formula & symmetry & method & remark & magnetic moment per atom [μB/atom] \\
\hline
Ca₂(SO₃)(SO₄) & P-1, No. 2 & r²SCANh & - & 0.00 \\
CaNiSi₂O₆ & C2/c, No. 15 & r²SCAN+U & - & 0.00 \\
Mn₆Co₇ & R-3m, No. 166 & PBE & - & 0.00 \\
Ca₃Zn₅Ge & Ima2, No. 46 & PBEsol & - & 0.00 \\
LiMnCo₄Si₂ & I4₁/amd, No. 141 & r2SCAN & - & 0.62 \\
KZrAsS & R3m, No. 160 & HSE06 & - & 0.00 \\
Y₃Os₈B₆ & Fmmm, No. 69 & PBE & - & 0.00 \\
Co₃IrO₆ & R3, No. 146 & r²SCAN+U & - & 0.40 \\
Bi₂Ge₂Te₅ & P3m1, No. 156 & r²SCAN+D4 & - & 0.00 \\
Ag₃Au₅S₄ & P2/m, No. 10 & PBEsol & - & 0.00 \\
Th₃PbN & Pm-3m, No. 221 & r2SCAN & - & 0.00 \\
Zr₅Sn₃B & P6₃/mcm, No. 193 & r2SCAN & - & 0.00 \\
CrFeAl₂ & Fm-3m, No. 225 & r2SCAN & - & 0.82 \\
Eu8O9Br2 & P-3m1 & PBE & - & 0.00 \\
NaTiSe₂ & R-3m, No. 166 & r2SCAN & the magnetic order is undecided & 0.00 \\
Cs₃BaMg₂Bi₃ & Pmmn, No. 59 & r²SCAN+rVV10 & - & 0.00 \\